First-principles data

Q: What does PBEsol on HSE06 geometries give for the (Y_Hf + Y_Hf) complex in monoclinic hafnium oxide (charge -1, spin 1/2, about C1 symmetry, nucleus: O with 3 Hf at 2.05 to 2.16 Å, 2.63 Å from the atom with the most spin) (remark: a lower, rearranged state exists)?
A: The a_iso(¹⁷O) is -10.5 MHz, the ¹⁷O anisotropic HFCC A_aniso (A∥ = A_iso + 2A_aniso) is -19.9 MHz, the ¹⁷O quadrupolar coupling constant C_Q is -1.90 MHz and the ∫(ρ↑ − ρ↓) dV over the atom's Voronoi cell is 0.128 electrons.

Task: estimate the PBEsol on HSE06 geometries result for the (Sr_Zr + Cl_O) complex in baddeleyite (zirconia) (charge -2, spin 1/2, on the O site with 3 Zr at a mean 2.09 Å, about C1 symmetry, nucleus: O with 4 Zr at 2.13 to 2.23 Å, 2.15 Å from the atom with the most spin).
Answer: a_iso(¹⁷O) 0.90 MHz, ¹⁷O anisotropic HFCC A_aniso (A∥ = A_iso + 2A_aniso) -2.60 MHz, ¹⁷O quadrupolar coupling constant C_Q -0.97 MHz and ∫(ρ↑ − ρ↓) dV over the atom's Voronoi cell 0.036 electrons

Q: What does HSE06 give for Ga on Al's site next to N on O's site in alpha-Al2O3 in R-3c (charge +2, spin 1/2, about C1 symmetry, nucleus: O with 3 Al at 1.87 to 2.06 Å and 1 Ga at 2.01 Å, 2.54 Å from the atom with the most spin)?
A: The a_iso(¹⁷O) is -7.11 MHz, the ¹⁷O anisotropic HFCC A_aniso (A∥ = A_iso + 2A_aniso) is -8.61 MHz, the ¹⁷O quadrupolar coupling constant C_Q is 2.29 MHz, the η_EFG is 0.76, the ∫(ρ↑ − ρ↓) dV over the atom's Voronoi cell is 0.049 electrons and the integrated s spin density inside the atomic PAW sphere is 0.001 electrons.

Task: estimate the DD-PBE0 on HSE06 geometries result for the (La_Zr + Ga_Hf) complex in HZO in #7 (polar orthorhombic phase, Hf and Zr in alternate (001) planes, charge -1, spin 1/2, about C1 symmetry, nucleus: O with 2 Zr at 2.05 to 2.16 Å and 1 Hf at 2.13 Å, 2.68 Å from the atom with the most spin) (remark: this charge is never the stable one).
Answer: a_iso(¹⁷O) -2.22 MHz, ¹⁷O anisotropic HFCC A_aniso (A∥ = A_iso + 2A_aniso) -3.16 MHz, ¹⁷O quadrupolar coupling constant C_Q 1.60 MHz and ∫(ρ↑ − ρ↓) dV over the atom's Voronoi cell 0.017 electrons